Calculated properties

## reaction Ru(tmm)(CO)3* → Ru(tmm)(CO)2* + CO* on Ru(10-15), tmm: trimethylenemethane
harmonic transition-state theory on optB88-vdW//rev-vdW-DF2 results
remark: the same calculation in rev-vdW-DF2 missed its lab check on barriers; an earlier saddle may be higher; it probably has a faster way to split; the saddle is mainly another motion than the bond's breaking
log10 of the forward rate constant in s⁻¹ (200 °C): 11.4
log10 of the forward rate constant in s⁻¹ (300 °C): 11.6
log10 of the forward rate constant in s⁻¹ (400 °C): 11.7
log10 of the backward rate constant in s⁻¹ (300 °C, per site at unit coverages): 3.5
log10 of the reaction probability per collision from the gas (300 °C): 0.0

## the reaction CCCHCO* → CHCO* + C2* on Mo(110)
harmonic transition-state theory on rev-vdW-DF2 results
remark: this method missed its lab check on barriers
log10 of the forward rate constant in s⁻¹ (200 °C): 5.5
log10 of the forward rate constant in s⁻¹ (300 °C): 6.8
log10 of the forward rate constant in s⁻¹ (400 °C): 7.8
log10 of the backward rate constant in s⁻¹ (300 °C, per site at unit coverages): 0.7